Calculated properties

Within r2SCAN on r2SCAN+rVV10 geometries, a C atom (bonded to 3 H and C; C-C 1.52 Å) of intact adsorbed GaEt3 on bare, unpassivated (110) RuAl (coverage 1.00 per nm²) (remark: partly dissociated, with a bond stretched by over 18%; at best metastable, as a reacted form is lower) is found to have a Bader charge of C (ground state) of -0.02 e, a Bader charge of C (with the core hole, counting its charge) of -1.08 e and an adsorbate's gain of Bader electrons with the core hole (which overstates the charge transfer) of 0.55.
A C atom (in a molecule with no bond to the surface; bonded to 2 H and 2 C) of intact adsorbed Si(nPr)(OMe)3 on amorphous SiO2 bearing 4.1 silicon-bound CH3 groups per square nanometer (coverage 0.69 per nm²) was studied in r2SCAN on r2SCAN+rVV10 geometries (remark: one small patch, and a learned potential made the glass), where its Bader charge of C (ground state) equals 0.05 e, its Bader charge of C (with the core hole, counting its charge) equals -1.09 e and its adsorbate's gain of Bader electrons with the core hole (which overstates the charge transfer) equals 0.04.